Simulation summary

PBE run on CsCl-type PdSc, (1 1 0)-oriented surface finished: specific surface energy = 1.17 J m⁻²
HSE06 run on cubic RhZrSb [F-43m, #216] finished: computed smallest direct gap = 2.51 eV
VASP (PBEsol with hybrid band edges) run on GaSb with 10% AlSb, doped with 10^18.5 cm⁻³ Zn, grown at 700 °C with anion share 1 finished: decimal logarithm of the hole number density per cubic centimetre = 18.50, decimal logarithm of the solubility in atoms per cubic centimetre = 20.48, supersaturation expressed as a chemical potential difference = -0.893 eV
r2SCAN run on Rb2C2O4 [Pbam] finished: density = 3.34 g/cm³, energy relative to competing phases = 5 meV atom⁻¹, cohesive energy = 5.16 eV per atom
r2SCAN run on rhombohedral HfLaN2 [R-3m, #166] finished: volume per atom = 14.3 Å^3/atom
r2SCAN run on beta-calcium tetraborate finished: modulus of elasticity in shear = 124 GPa, Young modulus = 289 GPa
r²SCAN+rVV10 run on tetragonal BiIr2Lu2 [I4/mmm, #139] finished: density = 13.70 g/cm³, cohesive energy = 5.87 eV per atom, density of states at the Fermi level = 0.56 per eV per atom
VASP (PBEsol) run on 4H polytype of SiC containing 10^16.7 Ga dopant atoms/cm³ after growth at 1550 °C in a 10^−1 bar hydrogen ambient with anion share 1 (remark: hydrogen from H2 or its compound with the anion, whichever gives it the lower chemical potential) finished: decimal logarithm of the hole number density per cubic centimetre = 16.51, acceptor level EA = 0.160 eV, supersaturation expressed as a chemical potential difference = -0.898 eV
r2SCAN run on bcc tantalum, (3 1 0)-oriented surface finished: specific surface energy = 2.75 J m⁻² [measured: Ta (Im-3m): mean surface energy = 2.5 J/m² (solid at melting point)]
PBEsol run on tetragonal niobium oxyphosphate [P4/nmm, #129] finished: formation energy = -2.54 eV per atom
r2SCAN run on orthorhombic MgAc2O4 [Cmce, #64] finished: formation energy = -3.41 eV per atom
HSE06+D3 run on CuBe2AlTe4 [I-42m] finished: volume per atom = 23.7 Å^3/atom